DFT results

Crystal & Space group & Theory & Result \\
\hline
tetragonal intermetallic Ni$_4$Pd$_4$Cu$_5$ & I4/m & r²SCAN & Ni 3d orbital occupancy per atom 8.8; occupied Ni 3d band centre relative to E$_F$ -2.00 eV; Pd 4d orbital occupancy per atom 9.4; occupied Pd 4d band centre relative to E$_F$ -3.11 eV; Cu 3d orbital occupancy per atom 9.8; occupied Cu 3d band centre relative to E$_F$ -2.55 eV \\
monoclinic lanthanum bismuth nickel oxide La$_2$BiNiO$_6$ & P2$_1$/c & r2SCAN+U & G-modulus 51.4 GPa; Young's modulus of elasticity 138 GPa; ν 0.34; mass per unit volume 7.63 g/cm³; modulus of hydrostatic compression 141 GPa; universal anisotropy index (5G_V/G$_R$ + K$_V$/K$_R$ − 6) 0.20 \\
Ba2AlSbS5 & Pnma & r2SCAN+rVV10 & energy spacing of the two uppermost valence bands 0.00 eV \\
orthorhombic intermetallic Mg$_2$Pt$_3$Cu & Cmmm & r²SCAN & elastic modulus c$_{44}$ 85.1 GPa; elastic modulus c$_{55}$ 91.8 GPa; elastic modulus c$_{66}$ 106 GPa \\
C4H6AgN3O3S & P-1 & r2SCAN+rVV10 & band gap pressure coefficient -16.7 meV/GPa; calculated V(dE_g/dV) 0.29 eV; calculated volume deformation potential of the minimum direct band gap 0.38 eV; modulus of hydrostatic compression 17.0 GPa \\
tetragonal Ag$_2$CeLaO$_2$Te$_2$ & P4mm & HSE06 & calculated minimum direct energy gap 2.37 eV \\
monoclinic lanthanum tin oxide La$_3$SnO & C2/m & r2SCAN+rVV10 & Fermi-level DOS projected onto La 5d orbitals (per eV per La atom) 0.80; Fermi-level DOS projected onto La 4f orbitals (per eV per La atom) 0.072; Fermi-level DOS projected onto Sn 5s orbitals (per eV per Sn atom) 0.010; Fermi-level DOS projected onto Sn 5p orbitals (per eV per Sn atom) 0.17; Fermi-level DOS projected onto O 2p orbitals (per eV per O atom) 0.037 \\
orthorhombic intermetallic Hf$_3$Nb$_3$Al$_2$ & Pmmm & r²SCAN & g(E$_F$) 0.98 per eV per atom \\
ZrTiS6 & Pm & r2SCAN+rVV10 & formation energy per atom -1.3 eV atom⁻¹ \\
La3MgCu2 & P4/mmm & r²SCAN & plasma frequency 3.93 eV; square root of the mean-square Fermi velocity 4.23 ×10⁵ m/s; resistivity–mean free path product (ρλ) 14.9 ×10⁻¹⁶ Ω m²; ω$_p$,min 3.18 eV; highest plasma frequency ω$_p$ in any direction 4.25 eV; resistivity scaling figure of merit ρλ for the best axis 12.5 ×10⁻¹⁶ Ω m² \\
Zr3SnCN & P-3m1 & r²SCAN & real part of the dielectric constant at a wavelength of 633 nm -1.8; imaginary part of the dielectric constant at a wavelength of 633 nm 23 \\
monoclinic sodium gallium chromium sulfide Na$_3$GaCr$_2$S$_6$ & C2/m & r²SCAN & average Bader volume per Na atom 8.9 Å3; average Bader volume per Ga atom 10.4 Å3; average Bader volume per Cr atom 9.8 Å3; average Bader volume per S atom 26.6 Å3 \\
monoclinic chromium uranium selenide CrUSe$_4$ & P2/m & HSE06 & calculated electronic band gap 1.3 eV \\
Mo2OCl8 & C2/m & r2SCAN+U+rVV10 & saturation magnetic polarisation J$_s$ 0.082 T \\
monoclinic barium gold hydride BaAuH$_2$ & P2$_1$/c & r²SCAN & calculated SOC-corrected minimum direct gap 1.82 eV \\
tetragonal intermetallic BaMgInGa$_2$ & I$\bar{4}$m2 & r²SCAN & mean net atomic charge of Ba from Bader analysis 1.19 e; mean net atomic charge of Mg from Bader analysis 1.40 e; mean net atomic charge of In from Bader analysis -0.39 e; mean net atomic charge of Ga from Bader analysis -1.10 e \\
alpha-cristobalite SiO2 & P41212 & r²SCAN & mean net atomic charge of Si from Bader analysis 3.37 e; mean net atomic charge of O from Bader analysis -1.68 e \\
triclinic zirconium sulfide Zr$_7$S$_{12}$ & P$\bar{1}$ & r²SCAN & elastic modulus c$_{24}$ 2.1 GPa; elastic modulus c$_{25}$ -0.1 GPa; elastic modulus c$_{26}$ -0.5 GPa; elastic modulus c$_{34}$ 0.1 GPa; elastic modulus c$_{35}$ 0.1 GPa; elastic modulus c$_{36}$ -0.5 GPa \\
orthorhombic intermetallic Ca$_2$Pd$_4$Bi$_3$ & Cmce & r²SCAN & plasma frequency 3.19 eV; square root of the mean-square Fermi velocity 5.24 ×10⁵ m/s; resistivity–mean free path product (ρλ) 27.4 ×10⁻¹⁶ Ω m²; ω$_p$,min 3.18 eV; highest plasma frequency ω$_p$ in any direction 3.21 eV; resistivity scaling figure of merit ρλ for the best axis 25.7 ×10⁻¹⁶ Ω m² \\
rhombohedral intermetallic Ti$_2$Mn$_3$Fe & R$\bar{3}$m & r²SCAN & saturation magnetic polarisation J$_s$ 0.79 T; spin polarization at E$_F$ 52 % \\
orthorhombic NiO$_9$P$_2$SnZn & Pnma & r2SCAN+U & Sn 5p orbital occupancy per atom 0.9; barycentre of the filled part of the Sn 5p band referenced to the valence band edge E$_v$ -5.72 eV; P 3p orbital occupancy per atom 1.0; barycentre of the filled part of the P 3p band referenced to the valence band edge E$_v$ -5.80 eV; O 2p orbital occupancy per atom 5.1; barycentre of the filled part of the O 2p band referenced to the valence band edge E$_v$ -3.48 eV \\
rhombohedral intermetallic SrYMg$_2$Au$_4$ & R$\bar{3}$m & r²SCAN & formation energy per atom -0.7 eV atom⁻¹ \\
monoclinic intermetallic Ba$_2$Sr$_5$Ca$_5$ & C2/m & r²SCAN & G-modulus 5.6 GPa; Young's modulus of elasticity 14.6 GPa; ν 0.31; mass per unit volume 2.42 g/cm³; modulus of hydrostatic compression 12.7 GPa; universal anisotropy index (5G_V/G$_R$ + K$_V$/K$_R$ − 6) 4.0 \\
HfZrNiAs & P21/m & r²SCAN & minimum nickel–arsenic bond distance d$_{min}$ 2.41 Å; minimum hafnium–nickel bond distance d$_{min}$ 2.64 Å; minimum zirconium–nickel bond distance d$_{min}$ 2.74 Å \\
monoclinic copper indium chloride Cu$_2$InCl$_6$ & C2/c & r2SCAN+U+rVV10 & minimum copper–chlorine bond distance d$_{min}$ 2.18 Å; minimum indium–chlorine bond distance d$_{min}$ 2.49 Å \\
Ti6Nb5Au & Immm & r²SCAN & Ti-projected spin moment magnitude from a calculation with spin-orbit coupling 0.51 μB \\
tetragonal CaCu$_2$Se$_4$Si & I$\bar{4}$2m & r²SCAN & formation energy per atom -0.8 eV atom⁻¹ \\
rhombohedral dysprosium iridium oxide Dy$_6$IrO$_{12}$ & R$\bar{3}$ & r²SCAN & minimum iridium–oxygen bond distance d$_{min}$ 1.95 Å; minimum dysprosium–oxygen bond distance d$_{min}$ 2.19 Å \\
Rb2CePu2S6 & C2/m & r2SCAN+rVV10 & Ce-projected spin moment magnitude from a calculation with spin-orbit coupling 0.72 μB; Pu-projected spin moment magnitude from a calculation with spin-orbit coupling 4.30 μB; spin contribution to the total magnetic moment with SOC 9.68 μB per formula unit \\
trigonal cesium silver lead bromide Cs$_3$AgPb$_2$Br$_9$ & P$\bar{3}$m1 & r2SCAN+rVV10 & mean net atomic charge of Cs from Bader analysis 0.88 e; mean net atomic charge of Ag from Bader analysis 0.61 e; mean net atomic charge of Pb from Bader analysis 1.19 e; mean net atomic charge of Br from Bader analysis -0.63 e \\
tetragonal intermetallic Mg$_3$ZrPd$_{12}$ & P4/mmm & r²SCAN & interband imaginary permittivity ε″ at 0.5 eV 101; interband imaginary permittivity ε″ at 0.75 eV 46; interband imaginary permittivity ε″ at 1 eV 23; interband imaginary permittivity ε″ at 1.25 eV 17; interband imaginary permittivity ε″ at 1.5 eV 17; interband imaginary permittivity ε″ at 2 eV 26 \\
Ag2Bi2S3Cl2 & P-1 & r²SCAN & electron effective mass along a direction 5° from [001] 0.58 m_e; effective mass of conduction electrons along a direction inclined 4° to the reciprocal lattice vector a* 0.84 m_e; effective electron mass at 4° to the b* axis 1.9 m_e \\